First-principles data

Calculations on a Si atom (in C2H8NSi; bonded to 2 H and N, and to O of the surface) of the adsorbed product of the step O-SiH(NMe2)2* → O-SiH2(NMe2)* + MeN=CH2 (earlier: SiH(NMe2)3 binds at O-H and loses NMe2 as HNMe2) on amorphous SiO2 with 4.1 OH per nm² (coverage 0.69 per nm²) with r2SCAN+rVV10 (remark: one small patch, and a learned potential made the glass; the surface is metastable, as it has a lower form; the product may have lower forms) yield a Si–H bond length of 1.48 Å, a Si–N bond length of 1.75 Å, a Si–O bond length to the surface of 1.63 Å and a height relative to the topmost heavy atom of the surface before adsorption of 0.9 Å.

With r2SCAN+rVV10, we obtain for a Si atom (in SiH2; bonded to 2 H, and to F and Al of the surface) of reacted SiH2 (turned into FH2Si (with F from the slab, on Al)) on (0001) face of alpha-phase Al$_{2}$O$_{3}$, fluorinated to 15.3 bridging F per nm² (adsorbed at a surface density of 0.73 × 10¹⁴ per cm²) (remark: other products may be lower) a Si–H bond length of 1.48 Å, a Si–F bond length to the surface of 1.61 Å, a Si–Al bond length to the surface of 2.60 Å and a height relative to the topmost heavy atom of the surface before adsorption of 1.4 Å.

Calculations on a Si atom (in Cl2HSi; bonded to H and 2 Cl, and to O of the surface) of reacted SiHCl3 (split into Cl2HSi (on O and Zr) and Cl (on Zr)) on clean monoclinic ZrO$_{2}$($\bar{1}$11) slab (adsorbed at a surface density of 0.75 × 10¹⁴ per cm²) with r2SCAN+rVV10 (remark: other products may be lower) yield a Si–H bond length of 1.46 Å, a min. Si-Cl bond distance of 2.08 Å, a max. Si-Cl bond distance of 2.09 Å, a Si–O bond length to the surface of 1.60 Å and a height relative to the topmost heavy atom of the surface before adsorption of 1.6 Å.

Calculations on a surface Si atom (bonded to H, 3 Ti and 2 Si; 0.1 Å above the adsorbate-free surface's top heavy atom) beside reacted HCl (split into Cl (on Ti) and H (on Si and Ti)) on clean C54-TiSi$_{2}$(001) (adsorbed at a surface density of 0.64 × 10¹⁴ per cm²) with r2SCAN+rVV10 (remark: the thin slab distorts; the surface is metastable, as it has a lower form; includes a rearrangement of the slab; other products may be lower) yield a Si–H bond length of 1.58 Å, a min. Si-Ti bond distance of 2.57 Å, a max. Si-Ti bond distance of 2.79 Å, a Si-Si bond length (min) of 2.58 Å and a longest Si–Si bond of 2.61 Å.

With r2SCAN+rVV10, we obtain for a Si atom (bonded to 3 H and N) of intact adsorbed trisilylamine on clean NiSi(010) surface (indexed in Pnma with b as the shortest axis) (adsorbed at a surface density of 0.89 × 10¹⁴ per cm²) (remark: the thin slab distorts; the surface is metastable, as it has a lower form; partly dissociated, with a bond stretched by over 18%; at best metastable, as a reacted form is lower) a Si–H bond length of 1.48 Å, a Si–N bond length of 1.79 Å and a height relative to the topmost heavy atom of the surface before adsorption of 2.8 Å.

Calculations on a surface Si atom (bonded to H and 3 Si; 1.0 Å below the adsorbate-free surface's top heavy atom) beside reacted H2O2 (split into 2 × OH (on Si)) on hydrogen-terminated silicon (111) with one hydrogen atom on each outermost silicon atom (adsorbed at a surface density of 0.87 × 10¹⁴ per cm²) with r2SCAN+rVV10 (remark: other products may be lower) yield a Si–H bond length of 1.50 Å, a Si-Si bond length (min) of 2.30 Å and a longest Si–Si bond of 2.33 Å.

Calculations on a Si atom (bonded to 2 H and 2 I, and to O of the surface) of intact adsorbed SiH2I2 on amorphous InGaZnO$_{4}$ surface with OH at an areal density of 6.9 nm⁻² (adsorbed at a surface density of 0.86 × 10¹⁴ per cm²) with r2SCAN+rVV10 (remark: one small patch, and a learned potential made the glass; the surface is metastable, as it has a lower form; at best metastable, as a reacted form is lower) yield a Si–H bond length of 1.47 Å, a min. Si-I bond distance of 2.47 Å, a max. Si-I bond distance of 2.69 Å, a Si–O bond length to the surface of 1.90 Å and a height relative to the topmost heavy atom of the surface before adsorption of 0.9 Å.

Calculations on a surface Si atom (bonded to H, Si and Ge, and to C of the adsorbate; level with the adsorbate-free surface's top heavy atom) beside reacted CF2 (inserted into a surface Ge-Si bond) on Si0.5Ge0.5(100)-(2×1), with one H on each dimer atom (coverage 0.82 per nm²) with r2SCAN+rVV10 (remark: one random arrangement of the alloy; other products may be lower) yield a Si–H bond length of 1.49 Å, a length of the Si–Si bond of 2.35 Å, a Si–Ge bond length of 2.39 Å and a Si–C bond length to the adsorbate of 1.94 Å.

With r2SCAN+rVV10, we obtain for a surface Si atom (bonded to H, 3 Co and Si; level with the adsorbate-free surface's top heavy atom) beside reacted H2 (split into 2 × H (on Co and Si)) on clean Si-Co-Si trilayer-terminated CoSi$_{2}$(111) (adsorbed at a surface density of 0.91 × 10¹⁴ per cm²) (remark: other products may be lower) a Si–H bond length of 1.68 Å, a min. Si-Co bond distance of 2.21 Å, a max. Si-Co bond distance of 2.31 Å and a length of the Si–Si bond of 2.57 Å.

Calculations on a Si atom (bonded to H and 3 Cl, and to O and Ir of the surface) of intact adsorbed SiHCl3 on Ir(111)-(2×2) with 0.25 ML of O in fcc sites (adsorbed at a surface density of 0.98 × 10¹⁴ per cm²) with r2SCAN+rVV10 (remark: partly dissociated, with a bond stretched by over 18%; at best metastable, as a reacted form is lower) yield a Si–H bond length of 1.47 Å, a min. Si-Cl bond distance of 2.12 Å, a max. Si-Cl bond distance of 2.40 Å, a Si–O bond length to the surface of 1.83 Å, a Si–Ir bond length to the surface of 2.46 Å and a height relative to the topmost heavy atom of the surface before adsorption of 1.3 Å.